DFT results

C dangling bond with three C back-bonds near the SiO$_{2}$-on-diamond(111) interface, 0.9 Å into the diamond from interface 1; TASK (remark: one site in one model; the same calculation in HSE06 failed its lab check on Si and SiC); transition level above valence band of diamond (0/-1) 2.41 eV